Compound, System, Method, Remark, Vacuum level at the polarization's positive face minus that at its negative face [eV]
"slab model of the orthorhombic Pca21 ZrO2 (011) surface (free-standing, 8 cation layers)", "polar axis ∥ c, H2O adsorbed on both sides (3 per side per 38 Å² cell), the positive side losing 1 H⁺ per cell to the negative side", r2SCAN on r2SCAN+rVV10 geometries, not checked against measurements; some molecules are loosely bound and turn easily; sensitive to the arrangement of H, -0.72